Computed values

We ran HISS on Mg$_\text{Al}$-H$_\text{i}$ in sapphire (Al$_2$O$_3$) (total magnetization (μB): 2 for q = +2, 1 for q = +1) (remark: it has rearranged away from the named sites; one charge is never the lowest (negative U); such values missed their lab check) and found that its emission FWHM at 0 K for electron capture in charge state +2 is 0.80 eV.